DFT results

Calculations on a shorted capacitor of polar (Pca21) Hf0.5Zr0.5O2 (001) between Ta(001) electrodes (8 cation planes thick, ordered alloy, bcc Ta strained to fit the film, abrupt single-domain model, polarization counted from cubic fluorite) with RPBE on r²SCAN+rVV10 geometries (remark: not checked against measurements) yield an out-of-plane electric field Ez inside the film (negative if antiparallel to P) of -1.7 MV/cm. Calculations on a metal-ferroelectric-metal stack of (111)-oriented Pca2_1 Hf0.5Zr0.5O2 and Rh(111) electrodes at zero bias (tFE = 8 cation layers, ordered alloy, Rh (FCC) strained to match the FE, single domain, abrupt metal/FE interfaces, P = 0 for cubic fluorite) with LDA on r²SCAN+rVV10 geometries (remark: not checked against measurements) yield an out-of-plane electric field Ez inside the film (negative if antiparallel to P) of 0.5 MV/cm.